DFT results

Fe6In2SnPb3 (space group Imm2); PBEsol (remark: not the ground state); alloy formation enthalpy from the P6/mmm parent compounds Fe3InSn2 and Fe3InPb2: 3.614 meV atom⁻¹; Voigt-Reuss-Hill Poisson ratio ν_VRH: 0.269; polycrystalline longitudinal sound velocity: 4.051 km s⁻¹; transverse acoustic velocity v_T in polycrystalline form: 2.279 km s⁻¹; Debye temperature Θ_D from the average sound velocity: 287.4 K